{"formula": "Cu2MgSbS4", "sg": "I-42m", "xc": "r2SCAN", "EFG tensor eigenvalue Vzz for S [×10²¹ V/m²]": 10.5, "EFG asymmetry (S)": 0.27, "abs(CQ) for S [MHz]": 17.6, "max. NQR freq. (S) [MHz]": 8.88}
{"formula": "Tl2InMoF6", "sg": "Pmmn", "xc": "r²SCAN+U", "m*e (∥ layers) [m_0]": 0.61, "electron DOS mass mde [m_0]": 1.2, "conduction band effective density of states Nc at room temperature [cm⁻³]": 3.4e+19, "splitting between the lowest CB and the next like-spin CB [eV]": 0.00, "E_CBM(opposite spin) − E_CBM [eV]": 0.08, "effective mass of a hole (m*h) [m_0]": 2.4}
{"formula": "TaHSeS", "sg": "R3m, #160", "xc": "r²SCAN + spin-orbit coupling", "Eg (r2SCAN+SOC) [eV]": 1.86}
{"formula": "MgHf2ZrN4", "sg": "Imma, #74", "xc": "HSE06", "calculated band-gap energy [eV]": 0.00}
{"formula": "Cs3LiTh3Te8", "sg": "R-3m, #166", "xc": "r²SCAN+rVV10", "Bader volume averaged over Cs sites [Å3]": 41.1, "Bader volume averaged over Li sites [Å3]": 4.7, "Bader volume averaged over Th sites [Å3]": 24.1, "Bader volume averaged over Te sites [Å3]": 52.0}
{"formula": "Rb2TlBiBr6", "sg": "P21/c, #14", "xc": "r²SCAN+rVV10", "hull distance [meV per atom]": 18, "cohesive energy [eV/atom]": 2.89, "density [g cm⁻³]": 4.74, "spin-orbit-corrected formation energy per atom [eV/atom]": -1.289}
{"formula": "RbMnCmWO6", "sg": "P21, #4", "xc": "r²SCAN+U", "depth of the other spin channel's band edge below the valence band maximum [eV]": 0.75, "spin splitting between the conduction band edges [eV]": 0.12}
{"formula": "La6SnGe2Te3", "sg": "C2/m, #12", "xc": "r²SCAN+rVV10", "tellurium 5s density of states at the Fermi energy per eV per tellurium atom": 0.00, "tellurium 5p density of states at the Fermi energy per eV per tellurium atom": 0.035}
{"formula": "K2Sn(SO4)2", "sg": "R-3m, #166", "xc": "r2SCAN", "3p-projected electron count per K site in the occupied bands": 6.0, "potassium 3p band centre (filled states only, valence band top at zero) [eV]": -11.74, "5s-projected electron count per Sn site in the occupied bands": 1.9, "tin 5s band centre (filled states only, valence band top at zero) [eV]": -3.43, "5p-projected electron count per Sn site in the occupied bands": 0.8, "tin 5p band centre (filled states only, valence band top at zero) [eV]": -4.48}
{"formula": "FrLiF2", "sg": "C2/c", "xc": "r2SCAN", "2p-projected electron count per F site in the occupied bands": 5.9, "fluorine 2p band centre (filled states only, valence band top at zero) [eV]": -0.65}
{"formula": "Ag2Cr2VS6", "sg": "C2/m, #12", "xc": "r2SCAN", "ΔHf [eV/atom]": -0.78}
{"formula": "Y3Pt12Al", "sg": "P4/mmm, #123", "xc": "r2SCAN", "density of states at the Fermi level with spin-orbit coupling [per eV per atom]": 0.67, "cohesion energy calculated with SO coupling [eV/atom]": 5.77}
{"formula": "NaDyPd6O8", "sg": "Pm-3, #200", "xc": "HSE06", "remark": "4f levels left out", "calculated lowest direct bandgap [eV]": 0.47}
{"formula": "TiTaN", "sg": "P3m1, #156", "xc": "r2SCAN", "ρλ along the worst axis [×10⁻¹⁶ Ω m²]": 24.1}
{"formula": "AgZn4Al2", "sg": "R-3m", "xc": "r2SCAN", "CIE L*": 96, "color coordinate a*": 0.00, "CIELAB b* (+ yellow, − blue)": -1, "CIELAB chroma C*": 1}
{"formula": "NaTl", "sg": "Fd-3m, #227", "xc": "r2SCAN", "ε2^inter(3 eV)": 8.6, "ε2^inter(5 eV)": 2.4}
{"formula": "Nd3FeGaSe7", "sg": "P63, #173", "xc": "r2SCAN", "mh (∥ ab) [m_0]": 9.9, "m*h,∥c [m_0]": 1.7}
{"formula": "Y4Ru2Pd", "sg": "R-3m, #166", "xc": "r2SCAN", "400–700 nm absorption cross section per volume of a sphere in water in the small-particle limit [μm²/μm³]": 19, "700–1350 nm absorption cross section per volume of a sphere in water in the small-particle limit [μm²/μm³]": 4.6}
{"formula": "Na5EuTaAs4", "sg": "Cc", "xc": "r²SCAN+rVV10", "dNN(Ta–As) [Å]": 2.46, "dNN(Na–As) [Å]": 2.88, "dNN(Eu–As) [Å]": 3.02}
{"formula": "Ca6PdAg5", "sg": "Cmmm, #65", "xc": "r2SCAN", "ΔHf [eV/atom]": -0.34}
{"formula": "CaIn6Sn5", "sg": "Immm, #71", "xc": "r2SCAN", "mean net atomic charge of Ca from Bader analysis [e]": 1.35, "mean net atomic charge of In from Bader analysis [e]": -0.05, "mean net atomic charge of Sn from Bader analysis [e]": -0.21}
{"formula": "C3H4EuN4O3", "sg": "P21/c, #14", "xc": "r²SCAN+rVV10", "electron band mass [m_0]": 0.80}
{"formula": "Pd4AgSe", "sg": "P21/m, #11", "xc": "r2SCAN", "CIE L*": 81, "color coordinate a*": 0.00, "CIELAB b* (+ yellow, − blue)": 4, "CIELAB chroma C*": 4}
{"formula": "YMg2Au4Zn", "sg": "R-3m, #166", "xc": "r2SCAN", "shear modulus [GPa]": 25.2, "Young's modulus of elasticity [GPa]": 69.4, "transverse contraction ratio": 0.37, "density [g cm⁻³]": 10.9, "hydrostatic bulk modulus [GPa]": 91.0, "universal elastic anisotropy (AU)": 2.2}
{"formula": "CuMg2Nb2O8", "sg": "C2/c, #15", "xc": "r2SCAN", "electron DOS mass mde [m_0]": 2.2, "conduction band effective density of states Nc at room temperature [cm⁻³]": 8.4e+19, "splitting between the lowest CB and the next like-spin CB [eV]": 0.09, "E_CBM(opposite spin) − E_CBM [eV]": 2.20, "effective mass of a hole (m*h) [m_0]": 13, "m*_DOS,h [m_0]": 7.4}
{"formula": "CsCo2InCl8", "sg": "R-3", "xc": "r²SCAN+U+rVV10 shifted to the HSE06 gap", "static index of refraction (electronic only)": 1.80, "ion-clamped dielectric constant": 3.24, "refractive index n (λ = 589 nm)": 1.84, "long-wavelength Δn": 0.017, "birefringence at a wavelength of 589 nm": 0.024, "Abbe number": 29}
{"formula": "Ag5Zn2F12", "sg": "C2/m, #12", "xc": "r2SCAN", "magnetic moment [μB per atom]": 0.00}
{"formula": "CsFeInCl6", "sg": "C2, #5", "xc": "HSE06", "calculated band-gap energy [eV]": 3.54}
{"formula": "BaLaGaS4", "sg": "P21/m", "xc": "r²SCAN+rVV10", "abs(CQ) for La [MHz]": 50.5, "max. NQR freq. (La) [MHz]": 9.74, "EFG tensor eigenvalue Vzz for Ga [×10²¹ V/m²]": -1.45, "EFG asymmetry (Ga)": 0.09, "abs(CQ) for Ga [MHz]": 6.00, "max. NQR freq. (Ga) [MHz]": 3.00}
{"formula": "Rb3Na(CO3)2", "sg": "P-3m1, #164", "xc": "r2SCAN", "EFG tensor eigenvalue Vzz for Na [×10²¹ V/m²]": 0.46, "EFG asymmetry (Na)": 0.00, "abs(CQ) for Na [MHz]": 1.16, "max. NQR freq. (Na) [MHz]": 0.580, "EFG tensor eigenvalue Vzz for C [×10²¹ V/m²]": 3.04, "EFG asymmetry (C)": 0.00}
{"formula": "CrFe4Ir", "sg": "F-43m, #216", "xc": "r2SCAN", "unsigned on-site spin magnetic moment (Cr, w/ SOC) [μB]": 3.36, "unsigned on-site spin magnetic moment (Fe, w/ SOC) [μB]": 2.69, "unsigned on-site spin magnetic moment (Ir, w/ SOC) [μB]": 0.50, "total spin moment (SOC included) [μB per formula unit]": 7.37}
{"formula": "Sc3PdAu2", "sg": "P4/mmm, #123", "xc": "r2SCAN", "shear modulus [GPa]": 38.0, "Young's modulus of elasticity [GPa]": 103, "transverse contraction ratio": 0.35, "density [g cm⁻³]": 9.31, "hydrostatic bulk modulus [GPa]": 118, "universal elastic anisotropy (AU)": 0.26}